DFT results

## RuIrCu₂(0001) (P3̄m1)
r2SCAN results
γ_surf: 1.5 J m-2

## NiPd₃Be₄(104) (P4/mmm), spin polarization neglected
r2SCAN results
γ_surf: 2.0 J m-2

## Ti₉N₁₀(010) (Cmmm)
r2SCAN results
γ_surf: 1.3 J m-2

## Hf₆AgHg(312) (Pm3̄)
r2SCAN+rVV10 results
γ_surf: 2.3 J m-2

## Ca₃ScAlSiS₈(102) (Pc)
r2SCAN results
γ_surf: 0.7 J m-2

## La₅Sn₃C(213̄2) (P6₃/mcm)
r2SCAN results
γ_surf: 0.8 J m-2

## Ag₁₃Cu₄Te₃I₁₅(031) (Pmm2)
r2SCAN+rVV10 results
γ_surf: 0.2 J m-2

## Li₃B₁₃N₁₄(701̄) (Pm)
r2SCAN+rVV10 results
γ_surf: 0.2 J m-2

## pyrochlore calcium pyroantimonate(110)
r2SCAN results
γ_surf: 2.0 J m-2

## BaMgSe₂(201) (Pnma)
r2SCAN results
γ_surf: 0.5 J m-2

## La₄Te₃(310) (I4̄3d)
r2SCAN+rVV10 results
γ_surf: 0.9 J m-2

## Ti₄TaO₂(101̄2) (P6₃/mmc)
r2SCAN results
remark: perhaps lowered by a distortion
γ_surf: 2.1 J m-2

## Ba₆Pt₅Te₁₆(001) (C2/m)
r2SCAN results
γ_surf: 0.1 J m-2

## Ca₂GaTaO₆(112) (P2₁/c)
r2SCAN results
γ_surf: 1.4 J m-2

## Pt₃In₃Sn₄(321) (Im3̄m)
r2SCAN results
γ_surf: 0.6 J m-2

## Ca₂AsI(101̄7) (R3̄m)
r2SCAN results
γ_surf: 0.4 J m-2